Computed values

1. Sb6SSe3Te5 (Cm), sheet, 2 layers: r²SCAN+D3(BJ) (remark: doubtful) EA 4.41 eV
2. Ti2Rh4Ni2B (I4/mmm), (101) surface, 17.7 Å film: DFT-HSE06 calculated bandgap energy 0.00 eV
3. 2H-WTe2 (P63/mmc): rev-vdW-DF2 electron effective mass m* 0.42 m_e
4. SnPb2Cd2S5 (Cm): DFT-HSE06 (remark: doubtful: the cell and its end members may not have kept one structure) alloy formation enthalpy from the C2/m parent compounds Pb3Cd2S5 and Sn3Cd2S5 -6.729 meV per atom
5. Mo8 Nb1 W2 (C2/m), (100) slab, 11.2 Å film: DFT-HSE06 work function φ 3.77 eV
6. F6 K2 Na1 Zn1 (I4/m), Al_Zn defect, 1 in 4: DFT-HSE06 (remark: doubtful: the cell isn't fully relaxed) energy of substitution -9.19 eV
7. B1 C1 Ga2 Zr8 (P422): DFT-r2SCAN density of states within about 0.4 eV of the Fermi energy 0.934 states/eV per atom, alloy formation enthalpy from the P4/mcc parent compounds Zr4GaB and Zr4GaC 4.150 meV per atom
8. ordered GeS0.5Se0.5 (Cm), neutral S_Se defect (site 2 of 4), 48-atom cell, from the pure elements: DFT-HSE06 (remark: doubtful: it includes the strain energy of another functional's geometry) energy of formation -0.05 eV